rev-vdW-DF2 gives Co(CH3N(CH3)CH2CHN(CH3)CH3)Cl2 adsorbed on Co(0001) (remark: some starts fell apart, so it may be short-lived) a q_ads (Bader) of -0.68 e, an adsorbate-induced work function change, one adsorbate per 1.33 nm² of -1.32 eV and a maximum harmonic vibrational wavenumber of the adsorbate of 3088 1/cm.

rev-vdW-DF2 gives the NiCl adsorbate on the NiSi(111) slab with mixed Ni–Si termination and a pre-existing adlayer of 5.2 CH3 units per nm² (simulation cell of 1.16 nm² in the surface plane) a q_ads (Bader) of -0.63 e, an adsorption-induced work function shift Δφ of 0.25 eV and a maximum harmonic vibrational wavenumber of the adsorbate of 313 1/cm.

r²SCAN+rVV10 gives SiH2(NHtBu)2 adsorbed on fluorinated rutile SnO2(110), with 4.7 terminal F and 4.7 bridging F per nm² (0.58 intact molecules per nm²) (remark: the gap nearly closes, so it's sensitive to the cell and method; at best metastable, as a reacted form is lower in r2SCAN+rVV10) an adsorbate net charge from Bader analysis of 0.86 e, a VL shift upon adsorption of -2.35 eV and an absolute value of the Hirshfeld magnetic moment on the adsorbate of 0.84 μB.

rev-vdW-DF2 predicts that SiH3CH3(ads) on Si-terminated t-WSi2(112) (Cl precoverage = 8.0 nm⁻²) (simulation cell of 1.24 nm² in the surface plane) (remark: the surface itself rearranges; the layer rearranges into a lower form than its reference; may include a further rebuilding of the surface) has a q_ads (Bader) of 0.00 e, an adsorption-induced work function shift Δφ of 0.07 eV and a maximum harmonic vibrational wavenumber of the adsorbate of 3027 1/cm.

rev-vdW-DF2 gives the Co(CO)3(NO) adsorbate on the CoSi(100) slab with mixed Co–Si termination and a pre-existing adlayer of 3.4 CO units per nm² (simulation cell of 1.17 nm² in the surface plane) (remark: an adsorbed state may be short-lived; it may split as it lands) a q_ads (Bader) of -1.19 e, an adsorption-induced work function shift Δφ of 0.15 eV and a maximum harmonic vibrational wavenumber of the adsorbate of 2059 1/cm.

rev-vdW-DF2 predicts that an atomic N adsorbate on the Si termination of NbSi2(10-12) after preadsorption of Cl to an areal density of 3.9 atoms/nm² (simulation cell of 1.53 nm² in the surface plane) has a q_ads (Bader) of -2.01 e, an adsorption-induced work function shift Δφ of -0.01 eV and a maximum harmonic vibrational wavenumber of the adsorbate of 746 1/cm.

r²SCAN+rVV10 predicts that aniline adsorbed on amorphous Si3N4 with 4.3 F and 4.3 NH per nm² (0.86 intact molecules per nm²) (remark: one small patch, and a learned potential made the glass; the surface is metastable, as it has a lower form) has an adsorbate net charge from Bader analysis of 0.05 e and a VL shift upon adsorption of -0.62 eV.

rev-vdW-DF2 predicts that Ti(CH3)Cl3 adsorbed on Al-terminated γ-TiAl(110) precovered with 8.8 Cl per nm² (1.37 nm² cell) (remark: the surface itself rearranges; the layer rearranges into a lower form than its reference; an adsorbed state may be short-lived; the search may have missed a lower arrangement of the layer; may include a further rebuilding of the surface; the layer is metastable) has a q_ads (Bader) of -0.04 e, an adsorption-induced work function shift Δφ of -0.10 eV and a maximum harmonic vibrational wavenumber of the adsorbate of 3014 1/cm.

rev-vdW-DF2 predicts that SiH3 adsorbed on a silicon-terminated TaSi2(10-12) slab precovered with 15.7 fluorine atoms per nm² (simulation cell of 1.53 nm² in the surface plane) (remark: the surface itself rearranges; the layer rearranges into a lower form than its reference; the layer has a lower arrangement that the search missed; the search may have missed a lower arrangement of the layer; may include a further rebuilding of the surface) has a q_ads (Bader) of 0.30 e, an adsorption-induced work function shift Δφ of -0.18 eV and a maximum harmonic vibrational wavenumber of the adsorbate of 2213 1/cm.

rev-vdW-DF2 predicts that Al(N(CH3)2)3 adsorbed on Al/Ni-terminated NiAl(110) precovered with 3.0 (EtCp) per nm² (simulation cell of 1.64 nm² in the surface plane) (remark: it may split as it lands) has a q_ads (Bader) of 0.00 e, an adsorption-induced work function shift Δφ of 0.04 eV and a maximum harmonic vibrational wavenumber of the adsorbate of 3007 1/cm.

rev-vdW-DF2 gives Si(CH3)2 adsorbate on Al/Cu-terminated η2-CuAl(001) slab (axes b < c < a) a q_ads (Bader) of -0.88 e, an adsorbate-induced work function change, one adsorbate per 1.23 nm² of 0.07 eV and a maximum harmonic vibrational wavenumber of the adsorbate of 2997 1/cm.

r²SCAN+rVV10 predicts that NO adsorbate on a substrate-free WS2 monolayer (0.72 intact molecules per nm²) has an adsorbate net charge from Bader analysis of -0.01 e, a VL shift upon adsorption of -0.02 eV and an absolute value of the Hirshfeld magnetic moment on the adsorbate of 0.98 μB.

rev-vdW-DF2 predicts that CCN adsorbed on Pt(111) has a q_ads (Bader) of -0.29 e, an adsorbate-induced work function change, one adsorbate per 1.29 nm² of 0.53 eV and a maximum harmonic vibrational wavenumber of the adsorbate of 2158 1/cm.

rev-vdW-DF2 predicts that NH2NH adsorbed on the Mo(110) surface precovered with 1.1 × 10^14 C6H6/cm² (simulation cell of 1.75 nm² in the surface plane) has a q_ads (Bader) of -0.53 e, an adsorption-induced work function shift Δφ of -0.37 eV and a maximum harmonic vibrational wavenumber of the adsorbate of 3336 1/cm.

rev-vdW-DF2 gives Ru(CH2CHCHCH2)(CO)3 adsorbed on the Ru(0001) surface precovered with 7.5 × 10^14 CO/cm² (simulation cell of 1.59 nm² in the surface plane) a q_ads (Bader) of -1.01 e, an adsorption-induced work function shift Δφ of -0.61 eV and a maximum harmonic vibrational wavenumber of the adsorbate of 3149 1/cm.

rev-vdW-DF2 predicts that adsorbed N atom on PF3-precovered Ir(111), PF3 precoverage 2.9 × 10¹⁴ cm⁻² (simulation cell of 1.03 nm² in the surface plane) has a q_ads (Bader) of -0.74 e, an adsorption-induced work function shift Δφ of -0.01 eV and a maximum harmonic vibrational wavenumber of the adsorbate of 544 1/cm.

r²SCAN+rVV10 gives GaMe3 adsorbed on bare monoclinic ZrO2(001) (coverage 0.93 per nm², intact) (remark: the surface is metastable, as it has a lower form) an adsorbate net charge from Bader analysis of 0.01 e and a VL shift upon adsorption of -0.23 eV.

rev-vdW-DF2 gives N(CH3)2 adsorbed on a silicon-terminated Mo3Si(110) slab precovered with 8.9 carbon atoms per nm² (simulation cell of 1.35 nm² in the surface plane) (remark: the surface itself rearranges; may include a further rebuilding of the surface) a q_ads (Bader) of -0.70 e, an adsorption-induced work function shift Δφ of -0.37 eV and a maximum harmonic vibrational wavenumber of the adsorbate of 3030 1/cm.

r²SCAN+rVV10 gives HBr on the bare 4H-SiC(11-20) surface (0.93 intact molecules per nm²) (remark: at best metastable, as a reacted form is lower in r2SCAN+rVV10) an adsorbate net charge from Bader analysis of 0.03 e and a VL shift upon adsorption of -0.65 eV.

rev-vdW-DF2 predicts that Ru(acac)(CO)2 adsorbed on Al/Ru-terminated RuAl(110) (acac: acetylacetonate) has a q_ads (Bader) of -1.32 e, an adsorbate-induced work function change, one adsorbate per 1.77 nm² of 0.04 eV and a maximum harmonic vibrational wavenumber of the adsorbate of 3047 1/cm.

rev-vdW-DF2 predicts that N2H4/Rh(111) precovered with hfac at a density of 1.3 nm⁻² (1.57 nm² cell, hfac: hexafluoroacetylacetonate) has a q_ads (Bader) of 0.38 e, an adsorption-induced work function shift Δφ of -0.65 eV and a maximum harmonic vibrational wavenumber of the adsorbate of 3400 1/cm.

rev-vdW-DF2 gives iPr-amd adsorbed on Al/Cu-terminated θ-CuAl2(101) (iPr-amd: N,N'-diisopropylacetamidinate) a q_ads (Bader) of -0.95 e, an adsorbate-induced work function change, one adsorbate per 1.88 nm² of -0.73 eV and a maximum harmonic vibrational wavenumber of the adsorbate of 3098 1/cm.

rev-vdW-DF2 gives the Hf(HF)NF2 adsorbate on the Hf/N-terminated HfN(100) facet a q_ads (Bader) of -0.89 e, an adsorbate-induced work function change, one adsorbate per 1.03 nm² of 0.41 eV and a maximum harmonic vibrational wavenumber of the adsorbate of 3182 1/cm.

rev-vdW-DF2 gives SiH3N(CH3)2 adsorbed on Ni-terminated δ-Ni2Si(100) (axes b < a < c) precovered with 3.8 N(CH3)2 per nm² (1.05 nm² cell) (remark: the surface itself rearranges; the layer rearranges into a higher form than its reference, and a lower one may exist) a q_ads (Bader) of -0.06 e, an adsorption-induced work function shift Δφ of 0.02 eV and a maximum harmonic vibrational wavenumber of the adsorbate of 3005 1/cm.